First-principles data

Formula	Space group	System	Functional	Result
delta-NW	-	-	r²SCAN	calculated band gap 0.00 eV
chalcopyrite MgSiP2	I-42d	-	GGA-PBEsol	electron effective mass 0.34 m_e
La₄S₃Se₃	Pm	1/1 superlattice	PET-OMat-S (machine-learned potential)	elastic Debye temperature 222.2 K
AuLa₂LiO₂S₂	P-4m2	-	HSE	hole mass (harmonic mean over directions) 0.644 m_e
HfTiPd2Ni2Al2	Pmn21	2 + 2 superlattice	r²SCAN	mean distance from Ti to its 8 nearest neighbours 2.616 Å
SbSnTi₄	P-3m1	2/2 superlattice	r²SCAN	volume 18.2 Å³/atom
MgHfZrPd	P4mm	-	r²SCAN	lattice constant a 3.266 Å; lattice constant c 7.443 Å; density 8.373 g/cm³; mean distance to the nearest neighbour 2.868 Å; mean distance from Mg to its 13 nearest neighbours 3.096 Å
GdErB3C2	Pmmm	2 + 2 superlattice	SevenNet-0 (machine-learned potential)	formation energy -0.57 eV/atom
In₄LaRh₂Y	Amm2	1/1 superlattice	GGA-PBEsol	density of states within about 0.4 eV of the Fermi level 0.517 states/eV per atom
CGaLaScY	Pmmm	3/3 superlattice	PET-OMAD-S (machine-learned potential)	formation energy -0.43 eV/atom
CoNiSi₃V	R3m	-	MACE-MPA-0 (machine-learned potential)	volume 13.5 Å³/atom
Hf6FeSe2	P-62m	-	MACE-MPA-0 (machine-learned potential)	formation energy -0.57 eV/atom
AuPbSnSr	Amm2	1/1 superlattice	r²SCAN	volume 29.2 Å³/atom
SeTe₃Zn₄	R3m	-	GGA-PBEsol	transverse speed of sound in a polycrystal 2.094 km/s; elastic Debye temperature 233.4 K
AlSiTa	Pmn2₁	2/2 superlattice	PET-OMat-S (machine-learned potential)	formation energy -0.24 eV/atom
FeMn₂Mo₂	P4/m	1/1 superlattice	PBEsol+DMFT	largest lasting moment of a d shell in the paramagnet 2.094 μB; largest instantaneous moment of a d shell 2.495 μB
Ga₂Pu	P6/mmm	-	r²SCAN	volume 20.1 Å³/atom
AlGaSSe₂	Pmm2	2/2 superlattice	RS-DDH	median energy of the optical transitions 7.327 eV
Fe6SiGe	Pm-3	1 + 1 superlattice	GGA-PBEsol	magnetic moment 1.60 μB/atom
TaTiW₂	P4/mmm	1/1 superlattice	LDA	volume 15.6 Å³/atom
TaS2	-	sheet, two layers, parallel, S over S	r²SCAN+D3(BJ)	calculated band gap 0.00 eV
Fe₃Mn	P4/mmm	-	GGA-PBEsol	formation energy 0.04 eV/atom
Al₂NbO₈V	Pmma	2/2 superlattice	HSE	volume 11.5 Å³/atom
Ge₂N₄OSSi₂	Cm	1/1 superlattice	HSE	electron effective mass 0.42 m_e